First-principles data

## alpha-quartz SiO2, gallium-arsenic pair (Ga_Si–As_Si), charge -1, spin 1/2, about C1 symmetry, nucleus: O with 1 Si at 1.62 Å and 1 As at 1.84 Å, 1.84 Å from the atom with the most spin
DD-PBE0 on HSE06 geometries results
remark: this charge is never the stable one
¹⁷O isotropic hyperfine coupling constant: -128 MHz
uniaxial hyperfine constant b of the oxygen-17 nucleus (A∥ = a + 2b): -41.2 MHz
eQV_zz/h at the ¹⁷O nucleus: -5.89 MHz
spin density integrated over the atom's Voronoi cell: 0.235 electrons

## 2H-AlN, substitutional phosphorus impurity at the aluminum site, spin magnetic moments of 0 and 1 μB in charge states 0 and -1, respectively
HISS results
remark: one charge is never the lowest (negative U); such values missed their lab check
E_opt (vertical), electron photoionization to the conduction band from charge -1: 3.37 eV
Eem^vert (h⁺ capture, initial q = -1): 3.24 eV

## clean m-HfO2(-111), F atom (bonded to Cl, and to Hf of the surface; F-Cl 1.85 Å, F-surface Hf 2.29 Å) of intact adsorbed ClF3, at a coverage of 0.76/nm²
HSE06 ΔSCF on r2SCAN+rVV10 geometries results
remark: not checked against measurements; at best metastable, as a reacted form is lower; less sure, as electrons probably drifted into a level that the hole pulls down
EB(F 1s) − EB(F 1s of gaseous ClF3, site bonded to Cl at 1.71 Å): -1.80 eV

## bilayer of GaSe-type Ga2SSe (Se-Ga-Ga-S from the bottom) on HfS2 midway between AbC AccA and AbC BaaB stacking, anion positions in capital letters, lowest plane first, strained to remove the lattice mismatch
LDA results
remark: not checked against measurements
energy relative to AbC AccA stacking: 22.12 meV per unit cell
interlayer distance between facing atomic planes: 3.103 angstrom
potential step (top vacuum minus bottom vacuum): -138.0 mV

## diamond cubic Si (space group Fd-3m), sulfur-germanium pair (S_Si–Ge_Si), charge +1, spin 1/2, about C3v symmetry, nucleus: Si with 3 Si at 2.35 Å and 1 Ge at 2.36 Å, 2.36 Å from the atom with the most spin, mean of 3 alike
HSE06 results
remark: the isotropic part lacks core polarization
isotropic part of the ²⁹Si hyperfine tensor: 11.8 MHz
²⁹Si dipolar hyperfine coupling T (A∥ = a_iso + 2T): 0.45 MHz

## polar o-HfO2 with 12.5% of the cations replaced by Y and 3.12% of the O sites left vacant as compensation, (001) film with εxx = εyy = +2% in the film plane, one Hf28Y4O62 SQS supercell, homogeneous reversal via space group Pbcm, O atoms traversing the cation planes
r2SCAN+rVV10 results
saddle-point volume per cation site: 34.11 Å^3
computed bandgap (at the transition state): 3.7 eV

## zinc-blende SiC, substitutional iron impurity at the silicon site, 3C polytype, charge +1, spin 1/2, about D2d symmetry, nucleus: Si with 4 C at 1.88 to 1.92 Å, 3.09 Å from the atom with the most spin, mean of 4 alike
r2SCAN on HSE06 geometries results
remark: the ground state is unsure; may be spin-contaminated
spin density integrated over the atom's Voronoi cell: 0.013 electrons

## OH-terminated amorphous InGaZnO4 (6.9 OH nm⁻²), band of the Si-O stretch of O bonded to Ga and Si (one mode per cell) at the reacting site before the step O-H* + O-Si(SiCl3)Cl2* → (O)2Si(SiCl3)Cl* + HCl (earlier: Si2Cl6 binds at O-H and loses Cl as HCl; SiCl3 = trichlorosilyl), lateral cell size 1.2 nm²
rev-vdW-DF2 results
remark: one small patch, and a learned potential made the glass
average length of the stretching bonds: 1.605 angstrom

## surface reaction CH3OH_ads → CH3_ads + OH_ads on Rh(111) with a F precoverage of 11.9 × 10¹⁴ atoms/cm², simulation cell of 1.01 nm² in the surface plane
optB88-vdW//rev-vdW-DF2 results
remark: not checked against measurements
reaction energy with each species adsorbed separately: 1.22 eV

## alpha-Al2O3, vacancy-gallium pair (v_O–Ga_Al), spin magnetic moments of 1 and 0 μB in charge states -1 and -2, respectively
HSE06 results
configuration-coordinate difference ΔQ between the q = -1 and q = -2 equilibrium geometries: 3.44 amu^½ Å
largest single-atom relaxation between charge states -1 and -2: 0.36 angstrom

## clean Ir(111), band of the skeletal bend at CH bonded to two C and Ru (mixed with the antisymmetric Ru-C stretch of CH bonded to two C and Ru; the lower in wavenumber of 2 such; 2 modes per cell) at the reacting site after the step RuCp2 → Ru(C5H5)* + C5H5*, lateral cell size 1.0 nm²
rev-vdW-DF2 results
remark: such values missed their lab check in r2SCAN+rVV10; the product may have lower forms
intensity-weighted band center in the harmonic approximation: 557 1/cm

## W diffusion along the Σ7 (0001) twist grain boundary in hcp Ru
RPBE results
remark: the same calculation in r2SCAN missed its lab check
Q ∥ [3-1-20] (incl. any defect formation): 3.27 eV
Q ∥ [-15-40] (incl. any defect formation): 3.27 eV
activation energy in the easiest direction minus the bulk value: -1.64 eV
minimum Qgb plus segregation energy, relative to lattice diffusion: -1.75 eV

## reaction C2H2* → 2 CH* on Ru/Si-terminated CsCl-type RuSi(110) precovered with 14.4 Si per nm², simulation cell of 0.97 nm² in the surface plane
RPBE//rev-vdW-DF2 results
remark: the barrier may be too high, as the path starts above the reactants' lowest state; the surface itself rearranges
apparent activation barrier, referenced to the gas-phase reactant: 0.23 eV
transition-state energy relative to that on the clean surface, both referenced to the gas phase: 0.02 eV

## diamond(100)-(2×1), with one H on each dimer atom, after replacing 1.0 H per nm² by Cl, lateral cell area of 1.01 nm²
HSE06//r2SCAN+rVV10 results
remark: r2SCAN+rVV10 missed its lab check on level shifts
VBM of the upper half of the slab vs. vacuum: -5.29 eV
CBM of the slab's upper half vs. vacuum: -0.64 eV

## layer of (001)-oriented m-HfO2 with an amorphous SiO2 underlayer, Hf atom (bonded to 5 O at 1.96 to 2.40 Å; 1.8 Å from the defect's centre; 1.3 Å into the monoclinic HfO2 from the interface) at an O vacancy (charge -2; 2.5 Å into the monoclinic HfO2 from the interface) in a stack
HSE06 ΔSCF results
remark: atoms' shifts narrowly missed their lab check; one small model of the interface; the frozen core made Hf's shifts 21% too large in test molecules
Hf 4f core-level shift (CLS) referenced to the mean binding energy within the m-HfO2 in the absence of the defect: -2.74 eV

## bixbyite In2O3 (space group Ia-3), substitutional cobalt impurity at the indium site, charge -1, spin 3/2, on the In site with 6 O at a mean 2.19 Å, about C2 symmetry, nucleus: In with 6 O at 2.15 to 2.24 Å, 3.32 Å from the atom with the most spin, mean of 2 alike
HSE06 results
spin density integrated over the atom's Voronoi cell: -0.001 electrons
s-orbital spin population in the atom's PAW sphere: -0.001 electrons

## cubic AlAs (space group F-43m), hydrostatic pressure fixed at 4 GPa
PBEsol results
unit cell dimension a: 5.582 angstrom
lab value: AlAs (cubic, F-43m) at ambient pressure: a = 5.662 Å

## a-Ga-Zn-O (cation ratio Ga:Zn = 1:5), O atom (of a hydroxyl; neighbours Zn at 1.97 Å (which has 4 O), Zn at 1.98 Å (4 O), Zn at 2.46 Å (5 O); H at 0.971 Å; 0.97 Å from the defect) at interstitial H (charge +1; as a hydroxyl; nearest metals Zn at 2.3 Å, Zn at 2.3 Å, Zn at 2.5 Å, Zn at 2.6 Å and Zn at 2.6 Å)
r2SCAN results
remark: such values missed their lab check; a learned potential made the glass
¹⁷O QCC (C_Q): -5.90 MHz
asymmetry ηQ of the quadrupole coupling tensor: 0.82

## N_i at the Σ5 (310)[001] STGB in fcc Cu, one N atom per 0.20 nm² of GB area, tension normal to the GB at 0 K, lateral lattice parameters fixed, 40-site bicrystal, minimum width 3.6 Å, GB spacing 12 Å, strain relative to the length of the clean bicrystal
r2SCAN results
remark: not fully relaxed
distance from the center of the largest void to the nearest nucleus at 18% strain: 2.5 angstrom
largest shear offset between neighbouring atoms at 18% strain: 0.9 angstrom

## an O vacancy with added H near the interface of Al2O3 on As-terminated GaAs(001), 1.8 Å into the amorphous Al2O3 from interface 1, the upper As-terminated (001) face of GaAs against Al2O3
r2SCAN results
remark: one site in one model; the glass itself may hold the carrier; the same calculation in HSE06 missed its lab check
(+1/-1) charge transition level above the VBM of GaAs: 0.09 eV

## exit-channel complex of the gas-phase silylation Zr(N(CH3)2)4 + SiH4 ⟶ Zr(N(CH3)2)3(SiH3) + HN(CH3)2, spin multiplicity 1
r2SCAN-D4//ωB97X-D3(BJ) results
remark: not checked against measurements
ΔH(298 K) relative to separated reactants: 19.3 kJ mol⁻¹

## wurtzite GaN (space group P63mc), Ge on Ga's site next to Li on Ga's site, charge +1, spin 1, about C1 symmetry, nucleus: Ga with 4 N at 1.92 to 1.96 Å, 1.94 Å from the atom with the most spin
HSE06 results
nuclear quadrupole coupling constant (NQCC) of gallium-69: -13.2 MHz
asymmetry of the EFG tensor: 0.69
spin density integrated over the atom's Voronoi cell: -0.006 electrons
s-orbital spin population in the atom's PAW sphere: -0.006 electrons
p-projected spin magnetization within the atom's PAW sphere: -0.010 electrons
integrated d spin density inside the atomic PAW sphere: 0.009 electrons

## Mo (space group Im-3m), ordered substitutional alloy with Be occupying 1/16 of the Mo sites, Mo15Be (Pm-3m), neutral cell
r2SCAN results
average lattice parameter a referred to the host unit cell: 3.130 angstrom

## short-circuited Mo(110)/wurtzite Al0.67Sc0.33N(0001)/Mo(110) capacitor, 8 cation planes thick, ordered alloy with zigzag chains of the rarer cation, bcc Mo strained to fit the film, abrupt single-domain model, with 1/3 H added for each outermost cation at its top interface, polarized toward the top interface
PBEsol on r2SCAN+rVV10 geometries results
remark: the same calculation in HSE06 missed its lab check
conduction-band offset from the electrode Fermi level (P away from the interface): 0.85 eV
electron Schottky barrier height with polarization pointing toward the interface: 1.15 eV
Schottky barrier for holes ΦBp (P away from the contact): 2.02 eV
Φp (P pointing toward the interface): 1.73 eV

## Cl on O's site in amorphous In-Ga oxide (In:Ga = 1:5)
HSE06 results
remark: a learned potential made the glass; not checked against measurements; the sites that gave a value needn't be typical
site-to-site standard deviation of the oxygen vacancy filling energy (from ½Cl2, charge +2 → +1, EF at the conduction band minimum): 0.72 eV

## TiO2 (anatase) (001) surface, clean before treatment, with O loss of 7.0 atoms/nm² compensated by 2 Cl per lost O, removal of one surface atom as TiCl4(g), lateral cell area of 1.28 nm²
HSE06//r2SCAN+rVV10 results
remark: not checked against measurements; a rebuilt layer, which a real surface needn't reach; an upper bound; the starting surface has a lower form
E_rem, lowest value among the sites found, any ligands sourced from the surface: 1.59 eV

## β-Si3N4(0001) covered with NH2 (6.0 nm⁻²) and NH (6.0 nm⁻²), band of the bend of NH bonded to two Si (mixed with the antisymmetric Si-N stretch of NH bonded to two Si; the 2nd highest in wavenumber of 3 such; one mode per cell) at the reacting site after the step N-H* + HfI4 → N-HfI3* + HI, lateral cell size 1.5 nm²
r2SCAN+rVV10 results
remark: not checked against measurements; the product may have lower forms
infrared intensity I⊥ (per cell, field perpendicular to the surface plane): 21 km/mol

## the reactant complex of the gas-phase ligand exchange ReCl5 + SiH2I2 → ReCl4I + SiH2ClI, triplet
ωB97X-V results
total Hirshfeld charge of the reactant 1 fragment: -0.19 e
net unpaired spin population on the atoms from the first reactant: 2.00

## ferroelectric o-phase (Pca21) ZrO2 (001) layer between two grounded Ti-terminated TiN (111) contacts, 8 cation planes thick, rock-salt TiN strained to fit the film, abrupt single-domain model, polarization counted from cubic fluorite, with 1/2 O removed for each outermost cation at its top interface, polarized away from the top interface, planes counted from the interface that the polarization points away from
r2SCAN+rVV10 results
remark: not checked against measurements
average Bader charge of the cations in cation plane 7: 2.62 e
average Bader charge of the cations in cation plane 8: 1.82 e

## tetragonal perovskite BaTiO3, substitutional nickel impurity at the titanium site
DD-RSH-CAM results
remark: the perfect host is probably unstable at 0 K; this charge state isn't settled
nearest-neighbour Ni–O distance, charge state +2: 1.90 angstrom
nickel displacement from the lattice site in the +2 charge state: 0.56 angstrom
nearest-neighbour Ni–O distance, charge state +1: 2.04 angstrom
nickel displacement from the lattice site in the +1 charge state: 0.22 angstrom

## cubic ZnSe, substitutional germanium impurity at the zinc site, charge-state-specific ground-state geometry
HSE06 results
remark: not checked against measurements
formation energy change ΔE_form of the defect in charge state 0 for a -1.5% hydrostatic change in cell volume: 93 meV
formation energy change ΔE_form of the defect in charge state 0 for a +1.5% hydrostatic change in cell volume: -90 meV
change in defect formation energy at -2% biaxial strain in the (001) plane for charge state 0: 94 meV
change in defect formation energy at +2% biaxial strain in the (001) plane for charge state 0: -111 meV
ΔE^f (q = 0, σ ∥ [110], ε = -1%): 21 meV
ΔE^f (q = 0, σ ∥ [110], ε = +1%): -32 meV

## unfunctionalized RuAl(110), ordered monolayer of the phosphonic acid C7H9O3P (R-PO(OH)2 → RPO3H* + ½ H2, R = benzyl), molecular coverage 3.99 nm⁻², 2 per periodic cell
BEEF-vdW on rev-vdW-DF2 geometries results
remark: not checked against measurements; r2SCAN+rVV10's magnetism here may be an artefact
energy change per molecule on reaction of the gas with the uncoated surface (negative if energy is released): -1.85 eV
bare-substrate work function: 4.91 eV